1. a-InGaZnO₄ model prepared by cooling at 3 K/ps, O atom (bonded to 2 In and 2 Ga; 2.98 Å from the defect) at interstitial H (charge +1; as a hydroxyl; nearest metals Ga at 2.5 Å, Ga at 2.5 Å, In at 2.7 Å, In at 2.7 Å and In at 3.0 Å): HSE06 on r²SCAN geometries (remark: such values missed their lab check; a learned potential made the glass; the sign means little, as η is near 1) quadrupole coupling C_Q of ¹⁷O 2.38 MHz